First-principles data

Task: estimate the r2SCAN result for Nb2Ta2Ti5 (No. 2).
Answer: elastic constant (C24) 0.5 GPa, elastic constant (C25) 12.2 GPa, elastic constant (C26) -3.6 GPa, elastic constant (C34) 12.6 GPa, elastic constant (C35) -0.8 GPa and elastic constant (C36) -3.1 GPa

Task: estimate the r2SCAN result for dysprosium diselenide (DySe2) (No. 129).
Answer: elastic constant (C11) 140 GPa, elastic constant (C12) 72.3 GPa, elastic constant (C13) 43.8 GPa, elastic constant (C33) 159 GPa, elastic constant (C44) 40.3 GPa and elastic constant (C66) 31.1 GPa

Q: What does r2SCAN give for ZnGeP2O8 (No. 12)?
A: The elastic constant (C46) is 16.2 GPa.

Q: What does r2SCAN give for Al2InY6 (No. 71)?
A: The elastic constant (C44) is 33.2 GPa, the elastic constant (C55) is 43.6 GPa and the elastic constant (C66) is 44.6 GPa.

Q: What does r2SCAN+rVV10 give for HgC4N2H4Cl2 (No. 12)?
A: The elastic constant (C11) is 35.6 GPa, the elastic constant (C12) is 8.3 GPa, the elastic constant (C13) is 18.4 GPa, the elastic constant (C22) is 56.3 GPa, the elastic constant (C23) is 10.1 GPa and the elastic constant (C33) is 33.8 GPa.

Task: estimate the r2SCAN+rVV10 result for TiPd2Te3 (No. 11).
Answer: elastic constant (C11) 43.4 GPa, elastic constant (C12) 24.7 GPa, elastic constant (C13) 27.1 GPa, elastic constant (C22) 62.0 GPa, elastic constant (C23) 32.2 GPa and elastic constant (C33) 62.3 GPa

Task: estimate the r2SCAN result for Al3CuHf2 (No. 166).
Answer: elastic constant (C11) 264 GPa, elastic constant (C12) 61.3 GPa, elastic constant (C13) 73.3 GPa, elastic constant (C33) 266 GPa, elastic constant (C44) 94.5 GPa and elastic constant (C14) -6.9 GPa

Task: estimate the r2SCAN result for Cu6Zn5Al (Cmmm).
Answer: elastic constant (C44) 103 GPa, elastic constant (C55) 103 GPa and elastic constant (C66) 8.3 GPa

Task: estimate the r2SCAN+rVV10 result for V2NiS6 (No. 12).
Answer: elastic constant (C11) 46.4 GPa, elastic constant (C12) 12.0 GPa, elastic constant (C13) 20.3 GPa, elastic constant (C22) 178 GPa, elastic constant (C23) 33.2 GPa and elastic constant (C33) 178 GPa

Task: estimate the r2SCAN result for YAsSe (No. 62).
Answer: elastic constant (C44) 84.1 GPa, elastic constant (C55) 40.9 GPa and elastic constant (C66) 41.2 GPa

Task: estimate the r2SCAN+U result for RuFeLi4O6 (No. 5).
Answer: elastic constant (C11) 239 GPa, elastic constant (C12) 67.9 GPa, elastic constant (C13) 40.7 GPa, elastic constant (C22) 244 GPa, elastic constant (C23) 38.8 GPa and elastic constant (C33) 202 GPa

Task: estimate the r2SCAN result for RuLaCa2Ba (No. 123).
Answer: elastic constant (C11) 46.7 GPa, elastic constant (C12) 9.9 GPa, elastic constant (C13) 20.3 GPa, elastic constant (C33) 79.1 GPa, elastic constant (C44) 18.9 GPa and elastic constant (C66) 8.0 GPa

Q: What does r2SCAN+U give for CrIn2SbO8 (No. 65)?
A: The elastic constant (C44) is 60.4 GPa, the elastic constant (C55) is 131 GPa and the elastic constant (C66) is 32.8 GPa.

Task: estimate the r2SCAN result for Al3IrSc3Ge2 (No. 189).
Answer: elastic constant (C11) 207 GPa, elastic constant (C12) 56.5 GPa, elastic constant (C13) 71.5 GPa, elastic constant (C33) 229 GPa and elastic constant (C44) 103 GPa

Task: estimate the r2SCAN result for Rb4Tc6S13 (C2/c).
Answer: elastic constant (C44) 4.1 GPa, elastic constant (C55) 22.6 GPa, elastic constant (C66) 16.2 GPa, elastic constant (C15) -1.6 GPa, elastic constant (C25) -4.0 GPa and elastic constant (C35) -7.5 GPa

Task: estimate the r2SCAN+rVV10 result for C2H12N6O6S2Zn (No. 43).
Answer: elastic constant (C11) 35.4 GPa, elastic constant (C12) 25.6 GPa, elastic constant (C13) 30.9 GPa, elastic constant (C22) 37.9 GPa, elastic constant (C23) 24.7 GPa and elastic constant (C33) 52.3 GPa